Calculated properties

| compound | symmetry | case | theory | remark | result |
|---|---|---|---|---|---|
| RuAl | Pm-3m | freestanding (110) thin film (t = 1.05 nm), 5 atomic layers, with 7.9 H atoms/nm² adsorbed in an ordered layer on the top face, 300 K, current along [001] | RPBE on rescaled r2SCAN geometries | not checked against measurements; functionals differ widely on its moments | ballistic conductance per width (Fermi level shifted by -0.2 eV) 14.7 G₀/nm; ballistic conductance per width (Fermi level shifted by -0.1 eV) 14.9 G₀/nm; ballistic conductance per width (Fermi level shifted by +0.1 eV) 13.6 G₀/nm; ballistic conductance per width (Fermi level shifted by +0.2 eV) 13.3 G₀/nm |
| Au | Fm-3m | freestanding (100) thin film (t = 0.41 nm), 2 atomic layers, 300 K, current along [011] | r2SCAN | not checked against measurements | ballistic conductance per width 5.28 G₀/nm; ballistic conductance per cross-sectional area 0.991 ×10¹⁵ S/m²; ratio to the bulk's ballistic conductance per area 1.10; ratio to the bulk's conductivity (at the same constant relaxation time) 1.12 |
| Os | P63/mmc | freestanding (0001) thin film (t = 0.43 nm), 2 atomic layers, 300 K, current along [11-20] | r2SCAN | not checked against measurements | ballistic conductance per width (Fermi level shifted by -0.2 eV) 7.90 G₀/nm; ballistic conductance per width (Fermi level shifted by -0.1 eV) 8.09 G₀/nm; ballistic conductance per width (Fermi level shifted by +0.1 eV) 9.86 G₀/nm; ballistic conductance per width (Fermi level shifted by +0.2 eV) 10.4 G₀/nm |
| W | Im-3m | freestanding (100) thin film (t = 0.48 nm), 3 atomic layers, 300 K, current along [001] | PBEsol on rescaled r2SCAN geometries | not checked against measurements; functionals differ widely on its moments | ballistic conductance per width 12.5 G₀/nm; ballistic conductance per cross-sectional area 2.04 ×10¹⁵ S/m²; ratio to the bulk's ballistic conductance per area 2.06; ratio to the bulk's conductivity (at the same constant relaxation time) 1.30; share of the ballistic conductance in the majority spin channel 51 % |
| TiSi2 | Fddd | freestanding (001) thin film (t = 0.64 nm), with a the shortest axis and c the longest, 3 atomic layers, with 5.1 H atoms/nm² adsorbed in an ordered layer on the top face, 300 K, current along [1-10] | RPBE on rescaled r2SCAN geometries | not checked against measurements | ballistic conductance per width (Fermi level shifted by -0.2 eV) 3.77 G₀/nm; ballistic conductance per width (Fermi level shifted by -0.1 eV) 3.21 G₀/nm; ballistic conductance per width (Fermi level shifted by +0.1 eV) 3.70 G₀/nm; ballistic conductance per width (Fermi level shifted by +0.2 eV) 4.65 G₀/nm |
| Ir | Fm-3m | freestanding (111) thin film (t = 1.11 nm), 5 atomic layers, with 7.8 Cl atoms/nm² adsorbed in an ordered layer on the top face, 300 K, current along [1-21] | r2SCAN | not checked against measurements; the adsorbed atoms are so close that they probably repel and overlap | ballistic conductance per width 21.7 G₀/nm; ballistic conductance per cross-sectional area 1.52 ×10¹⁵ S/m²; ratio to the bulk's ballistic conductance per area 0.762; ratio to the bulk's conductivity (at the same constant relaxation time) 0.553 |
| Ta | Im-3m | freestanding (100) thin film (t = 0.66 nm), 4 atomic layers, 300 K, current along [001] | PBEsol on rescaled r2SCAN geometries | not checked against measurements | ballistic conductance per width 7.48 G₀/nm; ballistic conductance per cross-sectional area 0.883 ×10¹⁵ S/m²; ratio to the bulk's ballistic conductance per area 0.477; ratio to the bulk's conductivity (at the same constant relaxation time) 0.271 |
| IrSi | Pnma | freestanding (100) thin film (t = 0.83 nm), 9 atomic layers, both faces Si-terminated and cut 1.00 Å above the next Ir layer, 300 K, current along [010] | RPBE on rescaled r2SCAN geometries | not checked against measurements | ballistic conductance per width 6.03 G₀/nm; ballistic conductance per cross-sectional area 0.556 ×10¹⁵ S/m²; ratio to the bulk's ballistic conductance per area 0.823; ratio to the bulk's conductivity (at the same constant relaxation time) 0.580 |
| NbSi2 | P6222 | free-standing 0.22 nm thick (0001) film, 1 atomic layer, 300 K, current along [11-20] | RPBE on rescaled r2SCAN geometries | not checked against measurements | ballistic conductance per width (Fermi level shifted by -0.2 eV) 4.66 G₀/nm; ballistic conductance per width (Fermi level shifted by -0.1 eV) 5.85 G₀/nm; ballistic conductance per width (Fermi level shifted by +0.1 eV) 4.68 G₀/nm; ballistic conductance per width (Fermi level shifted by +0.2 eV) 3.74 G₀/nm |
| MoSi2 | I4/mmm | freestanding (110) thin film (t = 1.81 nm), 8 atomic layers, with 5.6 F atoms/nm² adsorbed in an ordered layer on the top face, 300 K, current along [1-10] | PBEsol on rescaled r2SCAN geometries | not checked against measurements | ballistic conductance per width (Fermi level shifted by -0.2 eV) 8.29 G₀/nm; ballistic conductance per width (Fermi level shifted by -0.1 eV) 6.71 G₀/nm; ballistic conductance per width (Fermi level shifted by +0.1 eV) 6.36 G₀/nm; ballistic conductance per width (Fermi level shifted by +0.2 eV) 6.81 G₀/nm |
| PtAl | P213 | free-standing 2.93 nm thick (100) film, 24 atomic layers, both faces Al/Pt-terminated and cut 0.92 Å above the next Al/Pt layer, 300 K, current along the more conductive in-plane <100> axis | PBEsol on rescaled r2SCAN geometries | not checked against measurements | ballistic conductance per width 6.88 G₀/nm; ballistic conductance per cross-sectional area 0.182 ×10¹⁵ S/m²; ratio to the bulk's ballistic conductance per area 0.874; ratio to the bulk's conductivity (at the same constant relaxation time) 0.825 |
| WSi2 | I4/mmm | freestanding (110) thin film (t = 0.68 nm), 3 atomic layers, with 5.6 N atoms/nm² adsorbed in an ordered layer on the top face, 300 K, current along [1-10] | PBEsol on rescaled r2SCAN geometries | not checked against measurements | ballistic conductance per width 6.20 G₀/nm; ballistic conductance per cross-sectional area 0.705 ×10¹⁵ S/m²; ratio to the bulk's ballistic conductance per area 5.13; ratio to the bulk's conductivity (at the same constant relaxation time) 2.29; ratio to the clean film's ballistic conductance (along the same crystal direction) 0.845 |
| Rh | Fm-3m | freestanding (100) thin film (t = 2.28 nm), 12 atomic layers, 300 K, current along [001] | r2SCAN | not checked against measurements | ballistic conductance per width 54.8 G₀/nm; ballistic conductance per cross-sectional area 1.86 ×10¹⁵ S/m²; ratio to the bulk's ballistic conductance per area 0.782; ratio to the bulk's conductivity (at the same constant relaxation time) 0.605 |
| NiAl | Pm-3m | freestanding (110) thin film (t = 1.42 nm), 7 atomic layers, 300 K, current along [1-10] | r2SCAN | not checked against measurements | ballistic conductance per width (Fermi level shifted by -0.2 eV) 15.2 G₀/nm; ballistic conductance per width (Fermi level shifted by -0.1 eV) 15.6 G₀/nm; ballistic conductance per width (Fermi level shifted by +0.1 eV) 17.1 G₀/nm; ballistic conductance per width (Fermi level shifted by +0.2 eV) 17.3 G₀/nm |
| RhAl | Pm-3m | free-standing 1.8 nm thick (111) film, 21 atomic layers, both faces Al-terminated, 300 K, current along [10-1] | RPBE on rescaled r2SCAN geometries | not checked against measurements | ballistic conductance per width (Fermi level shifted by -0.2 eV) 9.73 G₀/nm; ballistic conductance per width (Fermi level shifted by -0.1 eV) 10.4 G₀/nm; ballistic conductance per width (Fermi level shifted by +0.1 eV) 10.1 G₀/nm; ballistic conductance per width (Fermi level shifted by +0.2 eV) 8.97 G₀/nm |
| Co | P63/mmc | free-standing 0.2 nm thick (0001) film, 1 atomic layer, 300 K, current along [11-20] | RPBE on rescaled PBEsol geometries | not checked against measurements | ballistic conductance per width (Fermi level shifted by -0.2 eV) 7.28 G₀/nm; ballistic conductance per width (Fermi level shifted by -0.1 eV) 7.49 G₀/nm; ballistic conductance per width (Fermi level shifted by +0.1 eV) 8.25 G₀/nm; ballistic conductance per width (Fermi level shifted by +0.2 eV) 8.23 G₀/nm |
| Al | Fm-3m | freestanding (110) thin film (t = 0.71 nm), 5 atomic layers, 300 K, current along [1-10] | PBEsol on rescaled r2SCAN geometries | not checked against measurements | ballistic conductance per width 12.3 G₀/nm; ballistic conductance per cross-sectional area 1.34 ×10¹⁵ S/m²; ratio to the bulk's ballistic conductance per area 0.921; ratio to the bulk's conductivity (at the same constant relaxation time) 0.891 |
| Mo3Al | Pm-3n | freestanding (100) thin film (t = 0.19 nm), 1 atomic layer, both faces Al/Mo-terminated, 300 K, current along the more conductive in-plane <100> axis | PBEsol on rescaled r2SCAN geometries | not checked against measurements; functionals differ widely on its moments; very sensitive to the Fermi level | ballistic conductance per width 4.56 G₀/nm; ballistic conductance per cross-sectional area 1.92 ×10¹⁵ S/m²; ratio to the bulk's ballistic conductance per area 3.44; ratio to the bulk's conductivity (at the same constant relaxation time) 6.50; share of the ballistic conductance in the better-conducting spin channel 50 % |
| Al3Sc | Pm-3m | freestanding (100) thin film (t = 1.02 nm), 5 atomic layers, both faces Al-terminated, with 6 Cl atoms/nm² adsorbed in an ordered layer on the top face, 300 K, current along [011] | r2SCAN | not checked against measurements | ballistic conductance per width 5.22 G₀/nm; ballistic conductance per cross-sectional area 0.396 ×10¹⁵ S/m²; ratio to the bulk's ballistic conductance per area 0.693; ratio to the bulk's conductivity (at the same constant relaxation time) 0.576; ratio to the clean film's ballistic conductance (along the same crystal direction) 0.752 |
| Mo | Im-3m | free-standing 1.12 nm thick (110) film, 5 atomic layers, 300 K, current along [1-1-1] | r2SCAN | not checked against measurements | ballistic conductance per width (Fermi level shifted by -0.2 eV) 18.4 G₀/nm; ballistic conductance per width (Fermi level shifted by -0.1 eV) 18.2 G₀/nm; ballistic conductance per width (Fermi level shifted by +0.1 eV) 21.2 G₀/nm; ballistic conductance per width (Fermi level shifted by +0.2 eV) 24.3 G₀/nm |
| CoAl | Pm-3m | freestanding (110) thin film (t = 2.4 nm), 12 atomic layers, 300 K, current along [1-10] | RPBE on rescaled PBEsol geometries | not checked against measurements | ballistic conductance per width 11.2 G₀/nm; ballistic conductance per cross-sectional area 0.356 ×10¹⁵ S/m²; ratio to the bulk's ballistic conductance per area 0.851; ratio to the bulk's conductivity (at the same constant relaxation time) 0.683 |
| RuSi | Pm-3m | freestanding (100) thin film (t = 1.02 nm), 7 atomic layers, both faces Si-terminated, 300 K, current along [011] | PBEsol on rescaled r2SCAN geometries | not checked against measurements; functionals differ widely on its moments | ballistic conductance per width 10.7 G₀/nm; ballistic conductance per cross-sectional area 0.811 ×10¹⁵ S/m²; ratio to the bulk's ballistic conductance per area 1.80; ratio to the bulk's conductivity (at the same constant relaxation time) 0.858 |
| NiSi2 | Fm-3m | freestanding (110) thin film (t = 0.76 nm), 4 atomic layers, 300 K, current along [1-10] | RPBE on rescaled r2SCAN geometries | not checked against measurements | ballistic conductance per width (Fermi level shifted by -0.2 eV) 4.17 G₀/nm; ballistic conductance per width (Fermi level shifted by -0.1 eV) 4.42 G₀/nm; ballistic conductance per width (Fermi level shifted by +0.1 eV) 4.91 G₀/nm; ballistic conductance per width (Fermi level shifted by +0.2 eV) 5.12 G₀/nm |
| RhSi | Pnma | freestanding (001) thin film (t = 0.32 nm), 4 atomic layers, both faces Si-terminated and cut 0.93 Å above the next Rh layer, 300 K, current along [100] | r2SCAN | not checked against measurements; the relaxation wasn't fully converged; magnetic here, unlike the bulk, perhaps spuriously; functionals differ widely on its moments | ballistic conductance per width 2.43 G₀/nm; ballistic conductance per cross-sectional area 0.590 ×10¹⁵ S/m²; ratio to the bulk's ballistic conductance per area 5.04; ratio to the bulk's conductivity (at the same constant relaxation time) 9.38; share of the ballistic conductance in the majority spin channel 71 % |
| Ru | P63/mmc | freestanding (0001) thin film (t = 1.07 nm), 5 atomic layers, with 7.9 N atoms/nm² adsorbed in an ordered layer on the top face, 300 K, current along [1-100] | RPBE on rescaled r2SCAN geometries | not checked against measurements | ballistic conductance per width (Fermi level shifted by -0.2 eV) 17.1 G₀/nm; ballistic conductance per width (Fermi level shifted by -0.1 eV) 17.8 G₀/nm; ballistic conductance per width (Fermi level shifted by +0.1 eV) 18.4 G₀/nm; ballistic conductance per width (Fermi level shifted by +0.2 eV) 19.2 G₀/nm |
| Cu | Fm-3m | freestanding (100) thin film (t = 0.54 nm), 3 atomic layers, 300 K, current along [011] | RPBE on rescaled r2SCAN geometries | not checked against measurements | ballistic conductance per width (Fermi level shifted by -0.2 eV) 8.43 G₀/nm; ballistic conductance per width (Fermi level shifted by -0.1 eV) 8.48 G₀/nm; ballistic conductance per width (Fermi level shifted by +0.1 eV) 8.94 G₀/nm; ballistic conductance per width (Fermi level shifted by +0.2 eV) 8.95 G₀/nm |
| TaAs | I41md | freestanding (112) thin film (t = 0.45 nm), 4 atomic layers, unlike faces with the top one Ta-terminated, 300 K, current along [11-1] | RPBE on rescaled r2SCAN geometries | not checked against measurements; gapped, so only thermal carriers conduct and the value is very unsure | ballistic conductance per width 0.138 G₀/nm; ballistic conductance per cross-sectional area 0.0235 ×10¹⁵ S/m²; ratio to the bulk's ballistic conductance per area 0.942; ratio to the bulk's conductivity (at the same constant relaxation time) 0.572 |
| IrAl | Pm-3m | freestanding (110) thin film (t = 4.02 nm), 19 atomic layers, 300 K, current along [001] | RPBE on rescaled r2SCAN geometries | not checked against measurements | ballistic conductance per width 20.8 G₀/nm; ballistic conductance per cross-sectional area 0.396 ×10¹⁵ S/m²; ratio to the bulk's ballistic conductance per area 1.15; ratio to the bulk's conductivity (at the same constant relaxation time) 0.902 |
| Nb | Im-3m | free-standing 0.47 nm thick (110) film, 2 atomic layers, 300 K, current along [1-1-1] | PBEsol + non-self-consistent spin-orbit coupling on rescaled r2SCAN geometries | not checked against measurements | ballistic conductance per width (Fermi level shifted by -0.2 eV) 9.43 G₀/nm; ballistic conductance per width (Fermi level shifted by -0.1 eV) 10.2 G₀/nm; ballistic conductance per width (Fermi level shifted by +0.1 eV) 9.85 G₀/nm; ballistic conductance per width (Fermi level shifted by +0.2 eV) 9.84 G₀/nm |
| TaN | P-6m2 | free-standing 0.72 nm thick (0001) film, 5 atomic layers, both faces Ta-terminated, with 6.7 N atoms/nm² adsorbed in an ordered layer on the top face, 300 K, current along [1-100] | PBEsol + non-self-consistent spin-orbit coupling on rescaled r2SCAN geometries | not checked against measurements | ballistic conductance per width 6.64 G₀/nm; ballistic conductance per cross-sectional area 0.717 ×10¹⁵ S/m²; ratio to the bulk's ballistic conductance per area 37.8; ratio to the bulk's conductivity (at the same constant relaxation time) 34.8 |
| CoSi2 | Fm-3m | freestanding (110) thin film (t = 1.13 nm), 6 atomic layers, 300 K, current along [001] | RPBE on rescaled r2SCAN geometries | not checked against measurements | ballistic conductance per width 5.41 G₀/nm; ballistic conductance per cross-sectional area 0.367 ×10¹⁵ S/m²; ratio to the bulk's ballistic conductance per area 0.466; ratio to the bulk's conductivity (at the same constant relaxation time) 0.211 |
| CuAl2 | I4/mcm | freestanding (110) thin film (t = 1.13 nm), 11 atomic layers, both faces Al-terminated and cut 0.77 Å above the next Cu layer, 300 K, current along [1-1-1] | RPBE on rescaled r2SCAN geometries | not checked against measurements | ballistic conductance per width (Fermi level shifted by -0.2 eV) 14.6 G₀/nm; ballistic conductance per width (Fermi level shifted by -0.1 eV) 13.4 G₀/nm; ballistic conductance per width (Fermi level shifted by +0.1 eV) 13.6 G₀/nm; ballistic conductance per width (Fermi level shifted by +0.2 eV) 13.8 G₀/nm |